Computed values

compound & symmetry & theory & theoretical band-gap energy [eV] & experiment \\
\hline
PbIBr & Pnma & HSE06 & 3.5 & - \\
Na2PdSb2 & Cmcm & HSE06 & 0.6 & - \\
CaRhH$_{7}$ & Imm2 & HSE06 & 3.8 & - \\
PtGaSi & F$\bar{4}$3m & PBEsol & 0.0 & - \\
anorpiment (As$_{2}$S$_{3}$) & P$\bar{1}$ & HSE06 & 2.6 & As2S3 (phase not stated): band gap = 2.5 eV (single crystal, indirect, optical absorption) \\
Hg$_{2}$ZnTe$_{2}$I$_{2}$ & P1 & DD-r2SCANH with spin-orbit coupling & 2.1 & - \\
Hg$_{2}$InNbF$_{6}$ & R3 & r2SCAN+rVV10 & 0.0 & - \\
Cs3PdH3 & P4/mmm & r2SCAN+rVV10 & 1.5 & - \\
KAgF$_{4}$ & I4/mcm & r2SCAN+rVV10 & 2.2 & - \\
Na$_{4}$BiInO$_{6}$ & C2 & DD-r2SCANH with spin-orbit coupling & 4.4 & - \\
MoTeO6 & P-1 & r2SCAN & 2.1 & - \\
Na$_{3}$BP$_{2}$ & C2/m & DD-RSH-CAM & 2.7 & - \\